Calculated properties

FeCl2 (I-42d) by r2SCAN+U => maximum on-site magnetic moment 3.50 Bohr magnetons, saturation magnetization 0.00 T, E(lowest non-FM order) − E(FM) -26 meV per magnetic atom; vs measured: FeCl2 (hexagonal, R-3m): ordered moment 4.4 μB (for Fe, neutron diffraction); FeCl2 (phase not stated): saturation magnetisation 0.758 T (single crystal, along c, 1.3 K, field-induced saturation of a metamagnet)
NiAuTe4 (P2/m) by DFT-r2SCAN (remark: the magnetic order is undecided) => maximum on-site magnetic moment 0.44 Bohr magnetons, saturation magnetization 0.04 T, abs(P(EF)) 4 %, E(lowest non-FM order) − E(FM) -1 meV per magnetic atom
CePbTl (P6₃/mmc) by DFT-PBE => maximum on-site magnetic moment 1.17 Bohr magnetons, saturation magnetization 0.00 T, abs(P(EF)) 0.0 %, E(lowest non-FM order) − E(FM) -3 meV per magnetic atom
AgCoF₃ (Imma) by DFT-r2SCAN => maximum on-site magnetic moment 2.60 Bohr magnetons, saturation magnetization 0.00 T, E(lowest non-FM order) − E(FM) -29 meV per magnetic atom
CrF₂ (P2₁/c) by DFT-r2SCAN => maximum on-site magnetic moment 3.10 Bohr magnetons, saturation magnetization 1.19 T, E(lowest non-FM order) − E(FM) 2 meV per magnetic atom; vs measured: ordered moment 3.96 μB (distorted rutile, for Cr)
GeMn₂O₆ (P2₁) by DFT-r2SCAN => maximum on-site magnetic moment 2.42 Bohr magnetons, saturation magnetization 0.00 T, E(lowest non-FM order) − E(FM) -38 meV per magnetic atom
GdMg₇Rh₂ (P2/m) by DFT-r2SCAN => maximum on-site magnetic moment 7.11 Bohr magnetons, saturation magnetization 0.00 T, abs(P(EF)) 0.0 %, E(lowest non-FM order) − E(FM) -4 meV per magnetic atom
Cr₄Na₃O₈ (R3̄m) by DFT-r2SCAN => maximum on-site magnetic moment 2.36 Bohr magnetons, saturation magnetization 0.83 T, abs(P(EF)) 100 %, E(lowest non-FM order) − E(FM) 5 meV per magnetic atom
Cl₃CrNa (Pnma) by r2SCAN+rVV10 => maximum on-site magnetic moment 3.44 Bohr magnetons, saturation magnetization 0.44 T, E(lowest non-FM order) − E(FM) 11.1 meV per magnetic atom
FeIr₃Mn₅Pt (I4₁md) by DFT-r2SCAN => maximum on-site magnetic moment 3.66 Bohr magnetons, saturation magnetization 0.00 T, abs(P(EF)) 0.0 %, E(lowest non-FM order) − E(FM) -295 meV per magnetic atom
F₃GaMn (Cmcm) by r2SCAN+U => maximum on-site magnetic moment 4.26 Bohr magnetons, saturation magnetization 0.00 T, E(lowest non-FM order) − E(FM) -6 meV per magnetic atom
MnNTa (P4/nmm) by DFT-r2SCAN => maximum on-site magnetic moment 2.92 Bohr magnetons, saturation magnetization 0.00 T, abs(P(EF)) 0.0 %, E(lowest non-FM order) − E(FM) -72.4 meV per magnetic atom